Relaxed structures from a DFT study of interstitial Mn in Ge4Se3S (P-1)

They can include metastable forms and reference structures, such as a clean host or a free molecule. Learned potentials proposed many of the starting structures, and made any amorphous part.

A periodic cell (Ge32MnS8Se24, charge -1, atomic moments summing to 2.5 μB), relaxed in r2SCAN+rVV10 with forces of up to 0.14 eV/Å left:
65
Lattice="-11.7588 0.0165 -0.0215 3.5389 -2.9523 -10.8487 -3.7098 -11.5476 0.0072" pbc="T T T"
Ge -11.711 -13.446 -9.561
Ge -1.059 -7.654 -9.561
Ge -5.836 -13.475 -9.513
Ge -3.432 -10.588 -9.506
Ge -6.947 -7.697 -9.523
Ge 1.4 -4.81 -9.452
Ge -9.302 -10.629 -9.422
Ge -4.489 -4.842 -9.311
Se -2.423 -13.83 -9.201
Se -0.056 -10.954 -9.19
Se -5.95 -10.939 -9.239
Se -9.44 -8.066 -9.221
Se -3.558 -8.047 -9.242
Se -1.155 -5.133 -9.221
Se -8.304 -13.843 -9.035
Se -7.009 -5.206 -9.049
S -2.987 -10.925 -7.134
S -9.943 -5.126 -7.067
Se -7.565 -2.282 -7.072
S -8.848 -10.942 -7.018
Se -6.535 -8.055 -7.028
Se -0.664 -7.986 -7.049
S -4.028 -5.189 -6.969
Se -1.715 -2.251 -7.023
Ge -2.911 -13.309 -6.653
Ge -6.459 -10.587 -6.735
Ge -0.643 -10.536 -6.669
Ge -4.007 -7.617 -6.737
Ge -9.914 -7.539 -6.737
Ge -1.632 -4.791 -6.707
Ge -7.575 -4.79 -6.601
Ge -5.07 -1.786 -6.582
Ge -12.706 -12.635 -4.443
Ge -4.429 -9.716 -4.386
Ge -2.022 -6.905 -4.164
Ge -3.133 -1.195 -4.158
Se -4.289 -12.264 -4.102
Ge -10.308 -9.698 -4.122
S -2.057 -9.359 -4.115
Ge -7.921 -6.943 -4.15
Ge -5.466 -3.949 -4.119
Ge 0.393 -3.901 -4.079
Se -10.244 -12.229 -3.852
Se -11.278 -6.467 -3.866
S -7.894 -9.353 -3.826
Se -5.398 -6.484 -3.839
S -3.074 -3.594 -3.78
S -9.002 -3.467 -3.835
Mn -14.162 -11.256 -2.837
Se -4.866 -9.402 -1.779
Se -2.466 -6.522 -1.668
Se -8.384 -6.43 -1.674
Se -3.527 -0.683 -1.68
Se -10.776 -9.354 -1.629
Se -6.006 -3.558 -1.634
Se -11.844 -3.493 -1.632
Ge -7.38 -9.689 -1.468
Ge -8.544 -3.858 -1.466
Ge -2.563 -3.951 -1.398
Ge -4.955 -6.907 -1.349
Ge -10.877 -6.827 -1.35
Ge -6.071 -1.031 -1.348
Se -9.175 -0.865 -1.129
Ge -13.206 -9.889 -0.91
Ge 0.038 -0.936 -0.924

A periodic cell (Ge32MnS8Se24, charge -1, atomic moments summing to 2.6 μB), relaxed in r2SCAN+rVV10 with forces of up to 0.15 eV/Å left:
65
Lattice="-11.7588 0.0165 -0.0215 3.5389 -2.9523 -10.8487 -3.7098 -11.5476 0.0072" pbc="T T T"
Ge -9.277 -10.575 -9.961
Ge -6.975 -7.842 -9.948
Ge -11.725 -13.465 -9.504
Ge -5.907 -13.459 -9.512
Ge -1.12 -7.659 -9.538
Se -5.899 -10.952 -9.362
Ge -3.404 -10.561 -9.413
Ge 1.365 -4.816 -9.443
Ge -4.541 -4.745 -9.422
Se -9.454 -8.052 -9.343
Se -2.485 -13.824 -9.203
Se -8.401 -13.723 -9.156
Se 0.009 -10.962 -9.233
Se -3.634 -8.027 -9.178
Se -6.995 -5.26 -9.232
Se -1.152 -5.142 -9.195
Mn -7.624 -9.663 -8.152
S -9.932 -5.177 -7.094
S -2.963 -10.933 -7.047
Se -0.639 -8.033 -7.029
S -4.056 -5.116 -7.042
Se -7.627 -2.269 -7.002
Se -1.741 -2.173 -7.004
Ge -12.265 -10.567 -6.763
Ge -9.893 -7.571 -6.776
Ge -7.528 -4.832 -6.769
Ge -2.927 -13.327 -6.707
S -9.059 -10.908 -6.725
Se -6.529 -7.864 -6.721
Ge -4.003 -7.531 -6.665
Ge -1.688 -4.707 -6.696
Ge -8.843 -13.274 -6.618
Ge -6.627 -10.343 -5.898
Ge -10.288 -9.802 -4.213
Ge -2.014 -6.96 -4.203
Ge -7.876 -6.891 -4.233
Ge 0.443 -3.993 -4.193
Ge -4.338 -9.739 -4.098
Ge -5.457 -3.965 -4.114
Ge -9.013 -1.188 -4.138
Ge -3.106 -1.149 -4.122
Se -10.208 -12.322 -3.787
Se -4.304 -12.266 -3.804
S -7.886 -9.335 -3.788
S -1.915 -9.339 -3.821
Se -11.274 -6.507 -3.825
Se -5.379 -6.502 -3.79
S -8.956 -3.596 -3.805
S -3.074 -3.596 -3.825
Se -10.75 -9.408 -1.671
Se -8.324 -6.474 -1.672
Se -2.51 -6.455 -1.699
Se -11.898 -3.568 -1.744
Se -4.893 -9.371 -1.604
Se -5.977 -3.603 -1.608
Se -9.437 -0.715 -1.632
Se -3.561 -0.679 -1.615
Ge -2.654 -3.926 -1.462
Ge -13.272 -9.682 -1.435
Ge -7.395 -9.712 -1.371
Ge -8.534 -3.944 -1.399
Ge -10.778 -6.89 -1.312
Ge -4.991 -6.831 -1.283
Ge -6.065 -1.076 -1.275
Ge -0.172 -1.079 -1.3

A periodic cell (Ge32MnS8Se24, charge -1, atomic moments summing to 2.6 μB), relaxed in r2SCAN+rVV10 with forces of up to 0.16 eV/Å left:
65
Lattice="-11.7588 0.0165 -0.0215 3.5389 -2.9523 -10.8487 -3.7098 -11.5476 0.0072" pbc="T T T"
Ge -5.929 -13.462 -9.569
Ge -11.737 -13.414 -9.551
Ge -3.479 -10.591 -9.503
Ge -1.094 -7.69 -9.512
Ge -6.977 -7.645 -9.543
Ge 1.366 -4.853 -9.452
Ge -9.393 -10.571 -9.425
Ge -4.495 -4.774 -9.407
Se -2.475 -13.853 -9.304
Se -6.003 -10.909 -9.305
Se -3.589 -8.077 -9.222
Se -9.477 -8.042 -9.199
Se -1.159 -5.15 -9.215
Se -7.029 -5.13 -9.179
Se -8.351 -13.819 -9.078
Se -0.139 -10.912 -9.123
S -9.983 -5.143 -7.076
S -3.063 -11.058 -7.044
S -8.86 -10.889 -7.004
Se -6.538 -7.969 -7.001
Se -0.695 -7.999 -6.982
S -4.061 -5.166 -7.016
Se -7.689 -2.201 -7.033
Se -1.666 -2.235 -7.045
Ge -6.567 -10.438 -6.883
Ge 0.911 -1.948 -6.765
Ge -3.995 -7.593 -6.67
Ge -9.929 -7.549 -6.674
Ge -1.693 -4.815 -6.675
Ge -7.617 -4.708 -6.681
Ge -0.68 -10.542 -6.559
Ge -5.154 -1.738 -6.423
Mn -4.935 -11.671 -5.454
Ge -7.018 -12.697 -4.279
Ge -4.381 -9.421 -4.267
Ge -12.869 -12.639 -4.088
Ge -10.241 -9.722 -4.138
Ge -1.988 -6.979 -4.124
Ge -7.974 -6.87 -4.138
Ge -5.413 -3.916 -4.105
Ge 0.375 -3.875 -4.056
Se -10.15 -12.249 -3.88
Se -11.267 -6.536 -3.852
Se -5.452 -6.448 -3.86
S -1.977 -9.39 -3.833
S -7.865 -9.276 -3.829
S -3.03 -3.579 -3.833
S -8.98 -3.524 -3.814
Se -0.067 -1.112 -3.702
Se -3.443 -0.69 -1.777
Se -4.885 -9.393 -1.742
Se -10.771 -9.382 -1.65
Se -2.502 -6.485 -1.629
Se -8.384 -6.425 -1.633
Se -5.969 -3.549 -1.635
Ge -7.378 -9.721 -1.46
Ge -8.513 -3.874 -1.454
Se -11.823 -3.691 -1.533
Se -9.306 -0.708 -1.517
Ge -13.284 -9.725 -1.443
Ge -4.997 -6.869 -1.355
Ge -10.889 -6.841 -1.364
Ge -2.614 -3.935 -1.446
Ge -5.964 -1.011 -1.394
Ge -0.076 -1.147 -1.166

A periodic cell (Ge32MnS8Se24, atomic moments summing to 3.3 μB), relaxed in r2SCAN+rVV10 with forces of up to 0.11 eV/Å left:
65
Lattice="-11.7588 0.0165 -0.0215 3.5389 -2.9523 -10.8487 -3.7098 -11.5476 0.0072" pbc="T T T"
Ge -11.765 -13.381 -9.685
Ge -1.09 -7.645 -9.606
Ge 1.236 -4.782 -9.58
Ge -5.875 -13.428 -9.548
Ge -3.457 -10.609 -9.516
Ge -7.016 -7.575 -9.479
Ge -9.302 -10.526 -9.448
Ge -4.584 -4.777 -9.401
Se -2.512 -13.772 -9.35
Se -1.287 -5.12 -9.326
Se -8.357 -13.792 -9.175
Se -5.96 -10.902 -9.21
Se -0.068 -10.88 -9.244
Se -3.593 -8.055 -9.24
Se -9.486 -7.992 -9.202
Se -7.125 -5.069 -9.105
S -10.392 -5.151 -7.191
S -2.976 -10.939 -7.104
Se -0.725 -8.025 -7.06
S -4.038 -5.132 -7.055
Se -7.543 -2.119 -7.107
S -8.839 -10.857 -7.045
Se -6.56 -7.946 -6.989
Se -1.657 -2.255 -7.034
Ge -2.933 -13.309 -6.889
Ge -12.348 -10.541 -6.768
Ge -1.558 -4.832 -6.785
Ge -8.752 -13.259 -6.657
Ge -6.462 -10.491 -6.702
Ge -10.008 -7.487 -6.692
Ge -4.064 -7.484 -6.615
Ge -7.121 -4.632 -6.574
Mn -9.326 -3.531 -5.997
Ge -3.112 -1.166 -4.157
Ge -12.766 -12.622 -4.054
Ge -10.244 -9.742 -4.13
Ge -4.337 -9.738 -4.144
Ge -7.94 -6.907 -4.147
Ge -2.024 -6.932 -4.11
Ge -5.458 -3.965 -4.136
Ge 0.308 -3.945 -4.032
Se -5.393 -6.504 -3.885
Se -10.213 -12.289 -3.834
Se -4.296 -12.287 -3.842
S -7.865 -9.328 -3.802
S -1.97 -9.343 -3.752
Se -11.271 -6.478 -3.821
S -3.069 -3.566 -3.793
S -9.058 -3.463 -3.679
Se -4.887 -9.345 -1.657
Se -3.557 -0.688 -1.66
Se -10.768 -9.347 -1.628
Se -8.314 -6.531 -1.587
Se -2.468 -6.44 -1.617
Se -5.922 -3.61 -1.584
Se -11.888 -3.534 -1.567
Se -9.459 -0.647 -1.551
Ge -13.287 -9.665 -1.38
Ge -7.411 -9.688 -1.408
Ge -4.96 -6.818 -1.359
Ge -2.647 -3.902 -1.381
Ge -10.823 -6.826 -1.296
Ge -6.056 -1.073 -1.323
Ge -0.207 -1.014 -1.312
Ge -8.25 -4.136 -0.737

A periodic cell (Ge32MnS8Se24, atomic moments summing to 3.1 μB), relaxed in r2SCAN+rVV10 with forces of up to 0.11 eV/Å left:
65
Lattice="-11.7588 0.0165 -0.0215 3.5389 -2.9523 -10.8487 -3.7098 -11.5476 0.0072" pbc="T T T"
Ge -3.629 -10.504 -9.905
Ge -5.956 -13.502 -9.65
Se -6.191 -10.943 -9.612
Ge -1.139 -7.673 -9.559
Ge -11.763 -13.412 -9.517
Ge -6.958 -7.706 -9.489
Ge 1.344 -4.767 -9.451
Ge -9.316 -10.581 -9.422
Ge -4.524 -4.827 -9.433
Se -3.641 -8.023 -9.258
Se -8.409 -13.847 -9.185
Se -0.127 -10.904 -9.194
Se -9.461 -8.049 -9.234
Se -7.032 -5.171 -9.195
Se -1.178 -5.133 -9.219
Se -2.494 -13.783 -9.146
Mn -4.706 -11.358 -7.797
S -9.957 -5.145 -7.094
S -8.817 -10.914 -7.03
Se -6.546 -7.952 -6.96
Se -0.67 -7.983 -7.04
S -4.059 -5.18 -7.047
Se -7.618 -2.192 -7.017
Se -1.693 -2.176 -7.027
Ge -8.794 -13.307 -6.668
Ge -12.206 -10.495 -6.724
Ge -4.01 -7.61 -6.74
Ge -9.908 -7.549 -6.743
Ge -1.695 -4.812 -6.73
Ge -7.588 -4.738 -6.712
S -2.803 -11.071 -6.632
Ge 0.914 -1.933 -6.588
Ge -6.517 -10.382 -6.312
Ge -10.268 -9.72 -4.194
Ge -7.939 -6.882 -4.207
Ge -4.379 -9.789 -4.109
Ge -2.091 -6.922 -4.114
Ge -5.424 -3.96 -4.138
Ge 0.418 -3.937 -4.088
Ge -3.11 -1.15 -4.126
Ge -9.01 -1.134 -4.111
Se -10.197 -12.269 -3.854
Se -11.324 -6.482 -3.911
Se -5.422 -6.501 -3.847
S -3.044 -3.581 -3.784
S -8.947 -3.536 -3.787
Se -4.326 -12.31 -3.73
S -7.917 -9.26 -3.731
S -2.009 -9.329 -3.746
Se -10.814 -9.342 -1.728
Se -8.402 -6.388 -1.726
Se -4.936 -9.345 -1.628
Se -2.488 -6.458 -1.618
Se -11.85 -3.595 -1.609
Se -5.982 -3.568 -1.648
Se -9.432 -0.663 -1.613
Se -3.568 -0.654 -1.631
Ge -13.309 -9.672 -1.402
Ge -7.44 -9.66 -1.366
Ge -10.904 -6.803 -1.43
Ge -8.508 -3.881 -1.416
Ge -2.619 -3.933 -1.395
Ge -6.059 -1.038 -1.358
Ge -5.016 -6.821 -1.331
Ge -0.158 -1.084 -1.233

A periodic cell (Ge32MnS8Se24, atomic moments summing to 3.2 μB), relaxed in r2SCAN+rVV10 with forces of up to 0.15 eV/Å left:
65
Lattice="-11.7588 0.0165 -0.0215 3.5389 -2.9523 -10.8487 -3.7098 -11.5476 0.0072" pbc="T T T"
Ge -11.795 -13.36 -9.603
Ge -5.938 -13.369 -9.508
Ge -6.941 -7.605 -9.508
Ge -1.074 -7.628 -9.498
Ge 1.343 -4.805 -9.469
Ge -4.588 -4.742 -9.466
Ge -9.325 -10.551 -9.436
Ge -3.47 -10.55 -9.446
Se -2.494 -13.802 -9.241
Se -8.435 -13.738 -9.183
Se -0.105 -10.873 -9.216
Se -5.99 -10.837 -9.203
Se -9.461 -8.017 -9.236
Se -7.077 -5.087 -9.185
Se -1.182 -5.095 -9.206
Se -3.554 -8.037 -9.135
S -3.031 -10.899 -7.068
S -9.997 -5.129 -7.121
S -4.104 -5.124 -7.058
Se -7.537 -2.23 -7.063
S -8.857 -10.862 -7.042
Se -6.541 -7.96 -6.989
Se -0.669 -7.959 -6.998
Se -1.894 -2.187 -7.001
Ge -3.04 -13.299 -6.787
Ge -8.688 -13.265 -6.671
Ge -6.478 -10.487 -6.692
Ge -0.655 -10.518 -6.727
Ge -9.911 -7.533 -6.743
Ge -7.622 -4.795 -6.673
Ge -1.741 -4.72 -6.713
Ge -4.042 -7.516 -6.645
Ge -9.043 -1.436 -5.138
S -9.121 -3.703 -4.268
Ge 0.266 -3.997 -4.204
Ge -10.222 -9.685 -4.103
Ge -4.33 -9.739 -4.128
Ge -2.048 -6.961 -4.139
Ge -7.941 -6.809 -4.092
Ge -5.429 -3.911 -4.141
Ge -3.064 -1.115 -4.111
Se -11.315 -6.497 -3.854
Se -4.203 -12.267 -3.821
Se -9.942 -12.175 -3.79
S -1.959 -9.362 -3.788
S -7.854 -9.225 -3.762
Se -5.413 -6.422 -3.794
S -3.071 -3.537 -3.766
Mn -8.084 -2.145 -2.873
Se -11.784 -3.561 -1.686
Se -10.764 -9.293 -1.611
Se -4.856 -9.29 -1.634
Se -2.485 -6.439 -1.631
Se -8.409 -6.308 -1.605
Se -6.024 -3.435 -1.607
Se -3.375 -0.608 -1.591
Ge -13.266 -9.644 -1.424
Ge -7.357 -9.62 -1.396
Ge -2.559 -3.912 -1.385
Se -9.419 -0.619 -1.449
Ge -10.884 -6.757 -1.327
Ge -4.971 -6.773 -1.292
Ge -0.131 -1.056 -1.306
Ge -5.853 -0.883 -1.262
Ge -8.525 -3.837 -0.938

A periodic cell (Ge32MnS8Se24, charge +2, atomic moments summing to 4.5 μB), relaxed in r2SCAN+rVV10 with forces of up to 0.19 eV/Å left:
65
Lattice="-11.7588 0.0165 -0.0215 3.5389 -2.9523 -10.8487 -3.7098 -11.5476 0.0072" pbc="T T T"
Ge -1.361 -7.461 -10.1
Ge -11.742 -13.467 -9.537
Ge -5.866 -13.445 -9.523
Ge -3.475 -10.535 -9.489
Ge -6.952 -7.676 -9.537
Ge 1.322 -4.805 -9.479
Ge -9.28 -10.603 -9.406
Ge -4.544 -4.803 -9.441
Se -0.06 -10.945 -9.282
Se -9.461 -8.062 -9.291
Se -3.707 -8.001 -9.296
Se -1.224 -5.055 -9.29
Se -8.373 -13.813 -9.236
Se -2.486 -13.822 -9.235
Se -5.972 -10.907 -9.219
Se -7.061 -5.144 -9.249
Se -0.698 -7.977 -7.324
S -2.997 -10.92 -7.106
S -9.973 -5.144 -7.113
S -4.108 -5.126 -7.059
S -8.871 -10.935 -7.036
Se -6.559 -7.991 -7.025
Se -7.608 -2.217 -7.042
Se -1.733 -2.223 -7.023
Ge -0.648 -10.574 -6.889
Ge -9.902 -7.531 -6.875
Ge -4.023 -7.543 -6.757
Ge -7.582 -4.764 -6.769
Ge -1.71 -4.784 -6.763
Ge -8.795 -13.357 -6.745
Ge -2.931 -13.344 -6.744
Ge -6.487 -10.537 -6.731
Mn -11.877 -8.598 -5.055
Ge -4.403 -9.773 -4.192
Ge -7.959 -6.948 -4.182
Ge -5.425 -4.01 -4.204
Ge 0.412 -3.864 -4.155
Ge -3.115 -1.172 -4.18
Ge -9.008 -1.121 -4.16
Ge -2.234 -6.744 -3.991
Ge -10.057 -9.908 -3.905
Se -5.431 -6.535 -3.855
Se -10.159 -12.346 -3.781
Se -4.307 -12.295 -3.84
S -7.798 -9.375 -3.768
Se -11.402 -6.431 -3.753
S -3.067 -3.605 -3.812
S -8.973 -3.526 -3.809
S -2.019 -9.236 -3.694
Se -4.852 -9.376 -1.679
Se -8.375 -6.452 -1.675
Se -11.889 -3.556 -1.674
Se -9.427 -0.67 -1.654
Se -6.026 -3.59 -1.639
Se -3.519 -0.712 -1.647
Se -10.698 -9.395 -1.535
Se -2.538 -6.417 -1.533
Ge -8.574 -3.922 -1.415
Ge -2.645 -3.87 -1.425
Ge -13.226 -9.728 -1.289
Ge -7.341 -9.746 -1.346
Ge -5.031 -6.864 -1.34
Ge -0.178 -1.042 -1.314
Ge -10.822 -6.861 -1.234
Ge -6.012 -1.06 -1.246

A periodic cell (Ge32MnS8Se24, charge +1, atomic moments summing to 3.8 μB), relaxed in r2SCAN+rVV10:
65
Lattice="-11.7588 0.0165 -0.0215 3.5389 -2.9523 -10.8487 -3.7098 -11.5476 0.0072" pbc="T T T"
Ge -5.873 -13.394 -9.674
Ge -11.755 -13.417 -9.563
Ge -6.954 -7.644 -9.606
Ge -4.632 -4.785 -9.578
Ge -9.35 -10.601 -9.521
Ge -1.118 -7.58 -9.456
Se -8.38 -13.775 -9.351
Ge -3.423 -10.536 -9.429
Ge 1.307 -4.78 -9.39
Se -5.948 -10.889 -9.253
Se -9.457 -8.051 -9.251
Se -7.153 -5.12 -9.332
Se -2.469 -13.796 -9.151
Se -0.091 -10.909 -9.199
Se -3.59 -8.005 -9.193
Se -1.231 -5.074 -9.115
S -4.487 -5.172 -7.188
S -8.864 -10.925 -7.122
Se -6.61 -8.027 -7.066
S -9.914 -5.111 -7.067
Se -7.56 -2.251 -7.054
Se -1.635 -2.141 -7.111
S -2.949 -10.861 -7.035
Se -0.68 -7.952 -6.969
Ge -8.842 -13.288 -6.919
Ge -6.47 -10.549 -6.758
Ge -7.446 -4.826 -6.799
Ge -12.329 -10.476 -6.714
Ge -4.127 -7.505 -6.702
Ge -2.848 -13.241 -6.636
Ge -9.943 -7.463 -6.646
Ge -1.222 -4.618 -6.593
Mn -3.458 -3.531 -5.972
Ge -10.223 -9.731 -4.14
Ge -4.375 -9.735 -4.118
Ge -7.906 -6.931 -4.112
Ge -2.057 -6.922 -4.123
Ge 0.413 -3.977 -4.108
Ge -8.981 -1.161 -4.149
Ge -6.873 -12.631 -4.033
Ge -5.58 -3.922 -4.008
Se -10.167 -12.276 -3.852
Se -11.278 -6.49 -3.883
Se -4.328 -12.278 -3.815
S -7.851 -9.342 -3.769
S -1.991 -9.337 -3.79
Se -5.399 -6.466 -3.809
S -8.957 -3.563 -3.799
S -3.175 -3.485 -3.651
Se -10.773 -9.348 -1.659
Se -9.452 -0.668 -1.673
Se -4.896 -9.362 -1.619
Se -2.458 -6.543 -1.583
Se -8.363 -6.427 -1.631
Se -11.796 -3.599 -1.602
Se -6.011 -3.547 -1.551
Se -3.585 -0.651 -1.568
Ge -13.297 -9.676 -1.433
Ge -7.411 -9.667 -1.385
Ge -10.85 -6.82 -1.366
Ge -8.538 -3.895 -1.399
Ge -4.968 -6.843 -1.296
Ge -0.188 -1.079 -1.313
Ge -6.093 -1.013 -1.338
Ge -2.367 -4.16 -0.738

A periodic cell (Ge32MnS8Se24, charge +3, net moment 4 μB), relaxed in HSE06:
65
Lattice="-11.7588 0.0165 -0.0215 3.5389 -2.9523 -10.8487 -3.7098 -11.5476 0.0072" pbc="T T T"
Ge -4.845 -4.523 -10.475
Ge -5.925 -13.442 -9.553
Ge -1.051 -7.683 -9.551
Ge -11.788 -13.419 -9.477
Ge -3.474 -10.548 -9.527
Ge -6.885 -7.618 -9.509
Se -8.438 -13.813 -9.37
Ge -9.282 -10.589 -9.361
Ge 1.414 -4.809 -9.401
Se -2.517 -13.829 -9.271
Se -6.003 -10.899 -9.261
Se -3.562 -8.023 -9.287
Se -1.108 -5.154 -9.28
Se -7.009 -5.072 -9.32
Se -0.056 -10.912 -9.225
Se -9.391 -8.033 -9.223
Mn -5.678 -3.73 -7.449
S -3.023 -10.913 -7.151
S -3.892 -5.254 -7.064
Se -1.797 -2.22 -7.072
Se -0.668 -8.014 -7.04
Se -6.475 -7.9 -7.031
S -10.121 -5.158 -6.976
S -8.81 -10.743 -6.917
Se -7.707 -2.16 -6.936
Ge -3.002 -13.306 -6.806
Ge -0.661 -10.541 -6.77
Ge -6.391 -10.434 -6.752
Ge -3.95 -7.609 -6.774
Ge -1.597 -4.755 -6.77
Ge -9.922 -7.588 -6.722
Ge -8.038 -4.64 -6.001
Ge -8.831 -12.882 -5.946
Ge -8.957 -1.216 -4.463
Ge -10.221 -9.588 -4.161
Ge -2.015 -6.99 -4.161
Ge 0.323 -4.048 -4.181
Ge -4.351 -9.727 -4.13
Ge -7.822 -6.942 -4.103
Ge -5.294 -4.058 -4.13
Ge -3.022 -1.242 -4.08
Se -4.295 -12.312 -3.875
Se -10.187 -12.216 -3.882
S -8.953 -3.628 -3.934
S -1.967 -9.395 -3.803
S -7.823 -9.306 -3.809
Se -5.314 -6.555 -3.824
Se -11.256 -6.546 -3.847
S -2.952 -3.61 -3.782
Se -9.469 -0.669 -1.844
Se -10.75 -9.374 -1.676
Se -11.749 -3.63 -1.689
Se -5.867 -3.643 -1.692
Se -3.479 -0.693 -1.665
Se -4.849 -9.398 -1.631
Se -8.301 -6.498 -1.634
Se -2.4 -6.509 -1.644
Ge -13.279 -9.655 -1.462
Ge -8.362 -4.014 -1.465
Ge -7.366 -9.674 -1.416
Ge -2.497 -3.997 -1.373
Ge -0.186 -1.132 -1.353
Ge -4.887 -6.873 -1.294
Ge -10.84 -6.845 -1.336
Ge -5.912 -1.15 -1.337

A periodic cell (Ge32MnS8Se24, charge +2, net moment 5 μB), relaxed in HSE06:
65
Lattice="-11.7588 0.0165 -0.0215 3.5389 -2.9523 -10.8487 -3.7098 -11.5476 0.0072" pbc="T T T"
Ge -4.82 -4.53 -10.527
Ge -11.8 -13.399 -9.544
Ge -5.885 -13.436 -9.549
Ge -3.474 -10.508 -9.498
Ge -1.064 -7.665 -9.519
Ge -6.885 -7.625 -9.543
Se -8.395 -13.814 -9.403
Ge -9.291 -10.587 -9.398
Se -7.013 -5.079 -9.388
Ge 1.384 -4.801 -9.406
Se -2.517 -13.816 -9.245
Se -5.984 -10.891 -9.24
Se -0.069 -10.899 -9.218
Se -9.397 -8.033 -9.229
Se -3.564 -7.983 -9.236
Se -1.139 -5.142 -9.224
Mn -5.67 -3.778 -7.567
S -3.028 -10.912 -7.127
S -8.821 -10.76 -6.953
Se -0.649 -8.012 -7.013
Se -6.49 -7.894 -7.041
S -10.093 -5.176 -6.986
Se -7.668 -2.18 -6.965
Se -1.793 -2.196 -7.046
S -3.919 -5.236 -6.888
Ge -3.002 -13.297 -6.787
Ge -0.664 -10.534 -6.772
Ge -6.412 -10.421 -6.743
Ge -9.897 -7.599 -6.737
Ge -3.973 -7.612 -6.71
Ge -1.606 -4.727 -6.712
Ge -8.848 -12.915 -5.997
Ge -8.004 -4.663 -6.026
Ge -8.943 -1.232 -4.521
Ge -10.217 -9.612 -4.182
Ge -2.018 -6.972 -4.153
Ge -5.272 -4.075 -4.157
Ge 0.335 -4.05 -4.182
Ge -4.355 -9.732 -4.109
Ge -7.823 -6.964 -4.117
Ge -3.018 -1.227 -4.081
S -8.947 -3.63 -3.959
Se -4.281 -12.308 -3.854
Se -10.177 -12.217 -3.903
S -1.973 -9.374 -3.791
S -7.825 -9.331 -3.808
Se -5.322 -6.571 -3.801
Se -11.259 -6.538 -3.845
S -2.945 -3.6 -3.762
Se -9.467 -0.664 -1.87
Se -10.749 -9.384 -1.691
Se -11.756 -3.629 -1.692
Se -5.876 -3.644 -1.706
Se -4.862 -9.398 -1.601
Se -8.312 -6.503 -1.649
Se -2.419 -6.508 -1.631
Se -3.487 -0.695 -1.648
Ge -13.27 -9.664 -1.456
Ge -8.372 -4.014 -1.493
Ge -7.381 -9.684 -1.406
Ge -2.505 -3.995 -1.353
Ge -5.923 -1.153 -1.357
Ge -10.838 -6.854 -1.334
Ge -4.907 -6.868 -1.263
Ge -0.169 -1.138 -1.329

A periodic cell (Ge32MnS8Se24, charge +1, net moment 4 μB), relaxed in HSE06:
65
Lattice="-11.7588 0.0165 -0.0215 3.5389 -2.9523 -10.8487 -3.7098 -11.5476 0.0072" pbc="T T T"
Ge -11.761 -13.378 -9.671
Ge -5.884 -13.417 -9.556
Ge -1.085 -7.645 -9.595
Ge 1.232 -4.795 -9.574
Ge -3.474 -10.6 -9.528
Ge -7.006 -7.576 -9.457
Ge -9.299 -10.528 -9.449
Ge -4.559 -4.764 -9.417
Se -2.51 -13.784 -9.332
Se -3.588 -8.05 -9.259
Se -1.287 -5.118 -9.339
Se -8.352 -13.785 -9.177
Se -5.97 -10.892 -9.216
Se -0.068 -10.889 -9.244
Se -9.48 -8.001 -9.209
Se -7.094 -5.064 -9.149
S -10.398 -5.192 -7.226
S -8.831 -10.862 -7.061
S -3.004 -10.937 -7.132
Se -0.742 -8.033 -7.062
S -4.025 -5.132 -7.082
Se -1.695 -2.24 -7.054
Se -7.494 -2.133 -7.134
Se -6.561 -7.928 -6.978
Ge -2.993 -13.274 -6.912
Ge -0.611 -10.555 -6.758
Ge -1.568 -4.83 -6.812
Ge -8.72 -13.239 -6.664
Ge -6.462 -10.472 -6.719
Ge -10.018 -7.501 -6.725
Ge -4.06 -7.477 -6.659
Ge -7.035 -4.624 -6.654
Mn -9.329 -3.547 -5.99
Ge -10.241 -9.737 -4.108
Ge -4.33 -9.746 -4.105
Ge -7.932 -6.917 -4.122
Ge -2.025 -6.935 -4.099
Ge -5.443 -3.969 -4.094
Ge -3.101 -1.164 -4.125
Ge -12.764 -12.611 -4.021
Se -5.394 -6.506 -3.873
Ge 0.281 -3.933 -3.947
Se -10.211 -12.282 -3.821
Se -4.289 -12.292 -3.833
S -7.863 -9.325 -3.783
Se -11.278 -6.465 -3.807
S -3.066 -3.557 -3.762
S -1.965 -9.337 -3.74
S -9.086 -3.457 -3.633
Se -10.774 -9.356 -1.622
Se -4.89 -9.361 -1.636
Se -8.318 -6.549 -1.58
Se -2.477 -6.447 -1.615
Se -5.897 -3.613 -1.571
Se -3.558 -0.682 -1.648
Se -9.461 -0.635 -1.562
Se -11.913 -3.533 -1.538
Ge -13.29 -9.659 -1.389
Ge -7.414 -9.694 -1.414
Ge -4.962 -6.835 -1.359
Ge -2.672 -3.917 -1.375
Ge -10.832 -6.838 -1.306
Ge -6.056 -1.073 -1.329
Ge -0.212 -1.01 -1.327
Ge -8.238 -4.156 -0.78
